First-principles data

Calculations on F as an interstitial at the interface of Ge on Si(001) (1.69×10¹⁴ per cm²) with r2SCAN yield an impurity energy at the interface relative to the Si interior of -0.17 eV, an impurity energy at the interface relative to the Ge interior of -0.04 eV and an impurity energy in bulk germanium relative to bulk silicon of -0.13 eV.
With r2SCAN, we obtain for Bi substituting for Si at the C49-TiSi2(021)/Si(110) interface (1.19 x 10^14 cm^-2) (remark: the contact is strongly strained; the reference site may not be converged; an idealized interface; this method failed its lab check) an impurity energy at the interface relative to the Si interior of -1.60 eV, a segregation energy E_seg referenced to C49-TiSi2 bulk (negative = favors interface) of -2.23 eV and a transfer energy of the impurity from bulk Si to bulk C49-TiSi2 of 0.63 eV.
With r2SCAN, we obtain for Al in place of Si at the interface of C49-TiSi2(021) on Si(110) (0.6×10¹⁴ per cm²) (remark: the contact is strongly strained; the reference site may not be converged; an idealized interface; this method failed its lab check) an impurity energy at the interface relative to the Si interior of -1.16 eV and a segregation energy E_seg referenced to C49-TiSi2 bulk (negative = favors interface) of -0.05 eV.
With r2SCAN, we obtain for Mg substituting for Ga or In at the TiN(001)/In0.5Ga0.5As(001) interface (1.44 x 10^14 cm^-2) (remark: an idealized interface; this method failed its lab check on Si and Ge) an energy to transfer the dopant from the In0.5Ga0.5As interior to the interface of -0.49 eV.
Calculations on C in place of Si at the interface of CoSi2(111) on Si(111), type B (1.95×10¹⁴ per cm²) with r2SCAN (remark: another sort of site lies lower; a nearly equal site gives another shift; the contact is strongly strained; a lone dopant may differ; an idealized interface; this method failed its lab check) yield an impurity energy at the interface relative to the Si interior of 0.03 eV, an energy to transfer the dopant from the CoSi2 interior to the interface of -1.60 eV and a relative solute energy in bulk CoSi2 (solute in bulk Si taken as zero) of 1.64 eV.
With r2SCAN, we obtain for As substituting for Ge or Si at the CoSi2(001)/Si0.5Ge0.5(001) interface (1.62 x 10^14 cm^-2) (remark: a nearly equal site gives another shift; the contact is strongly strained; an idealized interface; this method failed its lab check) an energy to transfer the dopant from the Si0.5Ge0.5 interior to the interface of -0.73 eV, an energy to transfer the dopant from the CoSi2 interior to the interface of -0.71 eV and a solute energy within CoSi2 referenced to that within Si0.5Ge0.5 of -0.02 eV.
Calculations on substitutional In on the Si site at the MoSi2(110)/Si(111) interface (0.49 x 10^14 cm^-2) with r2SCAN (remark: the contact is strongly strained; an idealized interface; this method failed its lab check) yield an impurity energy at the interface relative to the Si interior of -1.24 eV and an energy to transfer the dopant from the MoSi2 interior to the interface of -2.38 eV.
With HSE06, we obtain for substitutional Bi on the Si site at the NiSi(100)/Si(111) interface (1.3 x 10^14 cm^-2) (remark: the contact is strongly strained; the reference site may not be converged; an idealized interface; the same calculation in r2SCAN failed its lab check) an impurity energy at the interface relative to the Si interior of -0.93 eV, an energy to transfer the dopant from the NiSi interior to the interface of -1.40 eV and a relative solute energy in bulk NiSi (solute in bulk Si taken as zero) of 0.46 eV.
Calculations on Al in place of Ge or Si at the interface of NiSi0.5Ge0.5(010) on Si0.5Ge0.5(001) (1.62×10¹⁴ per cm²) with HSE06 (remark: an idealized interface; the same calculation in r2SCAN failed its lab check) yield an energy to transfer the dopant from the Si0.5Ge0.5 interior to the interface of -1.54 eV, an energy to transfer the dopant from the NiSi0.5Ge0.5 interior to the interface of 0.00 eV, a solute energy within NiSi0.5Ge0.5 referenced to that within Si0.5Ge0.5 of -1.54 eV and a ΔΦ_Bn (doped − undoped) of 0.03 eV.
With HSE06, we obtain for PtSi(001)/Si(001) interface with Sb substituted for Si (0.84 x 10^14 cm^-2) (remark: the reference site may not be converged; an idealized interface; the same calculation in r2SCAN failed its lab check) an impurity energy at the interface relative to the Si interior of -1.16 eV, an energy to transfer the dopant from the PtSi interior to the interface of -1.80 eV and a relative solute energy in bulk PtSi (solute in bulk Si taken as zero) of 0.65 eV.
With r2SCAN, we obtain for Y_Ti substitutional defect at the C54 TiSi2(010)/Si(001) interface (1.35 x 10^14 cm^-2) (remark: the contact is strongly strained; an idealized interface; this method failed its lab check) an E_interface − E_bulk(C54-TiSi2) of the dopant of -1.79 eV.
Calculations on Te in place of N at the interface of Pt(311) on GaN(10-10) (2.02×10¹⁴ per cm²) with HSE06 (remark: the reference site may not be converged; a lone dopant may differ; an idealized interface; the same calculation in r2SCAN failed its lab check on Si and Ge) yield an energy to transfer the dopant from the GaN interior to the interface of -5.70 eV.
Calculations on substitutional Al on the Ge site at the NiGe(212)/Ge(001) interface (0.78 x 10^14 cm^-2) with r2SCAN (remark: the contact is strongly strained; an idealized interface; this method failed its lab check) yield an impurity energy at the interface relative to the Ge interior of -0.88 eV and an energy to transfer the dopant from the NiGe interior to the interface of -0.20 eV.
With HSE06, we obtain for H_i at the InAs/GaSb(001) heterointerface (1.33 x 10^14 cm^-2) an energy to transfer the dopant from the GaSb interior to the interface of -0.02 eV, an energy to transfer the dopant from the InAs interior to the interface of -0.04 eV and a solute energy within InAs referenced to that within GaSb of 0.03 eV.
With r2SCAN, we obtain for Sn in place of Ge or Si at the interface of Si0.5Ge0.5 on Ge(001) (1.55×10¹⁴ per cm²) (remark: the alloy is an ordered stand-in) an impurity energy at the interface relative to the Ge interior of -0.02 eV, an energy to transfer the dopant from the Si0.5Ge0.5 interior to the interface of -0.04 eV, a relative solute energy in bulk Si0.5Ge0.5 (solute in bulk Ge taken as zero) of 0.02 eV and a shift in band alignment of Si0.5Ge0.5 with respect to germanium of 0.00 eV.
Calculations on sulfur impurity on the Si site at an abrupt Si(110)/SiO2 interface (1.59 x 10^14 cm^-2) with r2SCAN (remark: another sort of site lies lower; an idealized interface; this method failed its lab check) yield an impurity energy at the interface relative to the Si interior of -1.84 eV and an electron potential energy step due to the dopant, SiO2 side minus Si side of -0.51 eV.
Calculations on interfacial Cl interstitial in the abrupt model of SiO2 on Si(001) (1.69 x 10^14 cm^-2) with HSE06 (remark: another sort of site lies lower; a nearly equal site gives another shift; this method puts another site lower; an idealized interface; this method failed its lab check) yield an impurity energy at the interface relative to the Si interior of -1.32 eV.
With r2SCAN, we obtain for Ga in place of Si at the interface of C49-TiSi2(131) on Si(111) (0.65×10¹⁴ per cm²) (remark: an idealized interface; this method failed its lab check) an impurity energy at the interface relative to the Si interior of -0.81 eV, a segregation energy E_seg referenced to C49-TiSi2 bulk (negative = favors interface) of -0.10 eV and a ΔΦ_Bn (doped − undoped) of 0.00 eV.
Calculations on B substituting for Si at the Ag(111)/Si(111) interface (1.95 x 10^14 cm^-2) with HSE06 (remark: a nearly equal site gives another shift; an idealized interface; the same calculation in r2SCAN failed its lab check) yield an impurity energy at the interface relative to the Si interior of -0.45 eV and a ΔΦ_Bn (doped − undoped) of -0.10 eV.
Calculations on C in place of N at the interface of ZrB2(0001) on GaN(0001) (0.71×10¹⁴ per cm²) with r2SCAN (remark: the reference site may not be converged; an idealized interface; this method failed its lab check on Si and Ge) yield an energy to transfer the dopant from the GaN interior to the interface of -0.69 eV.
Calculations on F as an interstitial at the interface of GaAs on Ge(001) (1.55×10¹⁴ per cm²) with r2SCAN yield an impurity energy at the interface relative to the Ge interior of -0.53 eV, an energy to transfer the dopant from the GaAs interior to the interface of -0.27 eV and a relative solute energy in bulk GaAs (solute in bulk Ge taken as zero) of -0.26 eV.
Calculations on Cl as an interstitial at the interface of MoSi2(110) on Si(001) (0.56×10¹⁴ per cm²) with r2SCAN (remark: another sort of site lies lower; an idealized interface; this method failed its lab check) yield an impurity energy at the interface relative to the Si interior of -2.37 eV, an energy to transfer the dopant from the MoSi2 interior to the interface of -7.93 eV and a ΔΦ_Bn (doped − undoped) of 0.03 eV.
Calculations on germanium replacing gallium at the TiN(111)-on-GaN(10-10) interface (3.03 x 10^14 cm^-2) with HSE06 (remark: a nearly equal site gives another shift; the reference site may not be converged; a lone dopant may differ; an idealized interface; the same calculation in r2SCAN failed its lab check on Si and Ge) yield an energy to transfer the dopant from the GaN interior to the interface of -1.91 eV.
With r2SCAN, we obtain for the Te-on-As substitutional defect at the interface of Al0.5Ga0.5As on (001)-oriented GaAs (1.56 x 10^14 cm^-2) an energy to transfer the dopant from the GaAs interior to the interface of 0.01 eV, an energy to transfer the dopant from the Al0.5Ga0.5As interior to the interface of 0.00 eV and a solute energy within Al0.5Ga0.5As referenced to that within GaAs of 0.01 eV.
Calculations on S in place of Si at the interface of TiSi(001) on Si(111) (0.49×10¹⁴ per cm²) with r2SCAN (remark: the contact is strongly strained; an idealized interface; this method failed its lab check) yield an impurity energy at the interface relative to the Si interior of -2.59 eV and an energy to transfer the dopant from the TiSi interior to the interface of -1.12 eV.
Calculations on substitutional As on the Si site at the ZrSi2(010)/Si(001) interface (1.69 x 10^14 cm^-2) with HSE06 (remark: the contact is strongly strained; an idealized interface; the same calculation in r2SCAN failed its lab check) yield an impurity energy at the interface relative to the Si interior of -0.77 eV, an energy to transfer the dopant from the ZrSi2 interior to the interface of 0.14 eV and a relative solute energy in bulk ZrSi2 (solute in bulk Si taken as zero) of -0.91 eV.
Calculations on S in place of As at the interface of Al0.25Ga0.75As on GaAs(001) (0.78×10¹⁴ per cm²) with r2SCAN yield an energy to transfer the dopant from the GaAs interior to the interface of -0.09 eV and an energy to transfer the dopant from the Al0.25Ga0.75As interior to the interface of 0.00 eV.
With r2SCAN, we obtain for Ga substituting for Si at the Al(001)/Si(001) interface (1.69 x 10^14 cm^-2) (remark: another sort of site lies lower; the contact is strongly strained; an idealized interface; this method failed its lab check) an impurity energy at the interface relative to the Si interior of -0.64 eV.
With HSE06, we obtain for Ga in place of Ge or Si at the interface of Si0.5Ge0.5 on Ge(001) (1.55×10¹⁴ per cm²) (remark: the alloy is an ordered stand-in) an impurity energy at the interface relative to the Ge interior of 0.04 eV, an energy to transfer the dopant from the Si0.5Ge0.5 interior to the interface of -0.19 eV and a relative solute energy in bulk Si0.5Ge0.5 (solute in bulk Ge taken as zero) of 0.23 eV.
Calculations on Ga substituting for Ge at the Al(001)/Ge(001) interface (1.55 x 10^14 cm^-2) with r2SCAN (remark: the reference site may not be converged; an idealized interface; this method failed its lab check) yield an impurity energy at the interface relative to the Ge interior of -0.52 eV.
Calculations on substitutional P on the Si site at the Sc3Si5(11-20)/Si(001) interface (1.12 x 10^14 cm^-2) with r2SCAN (remark: an idealized interface; this method failed its lab check) yield an impurity energy at the interface relative to the Si interior of -1.21 eV, an energy to transfer the dopant from the Sc3Si5 interior to the interface of -0.48 eV, a relative solute energy in bulk Sc3Si5 (solute in bulk Si taken as zero) of -0.72 eV and a ΔΦ_Bn (doped − undoped) of 0.06 eV.
Calculations on platinum substitution for titanium at the TiN(001)/InP(001) interface (0.72 x 10^14 cm^-2) with r2SCAN (remark: the contact is strongly strained; an idealized interface; this method failed its lab check on Si and Ge) yield an energy to transfer the dopant from the TiN interior to the interface of -4.25 eV.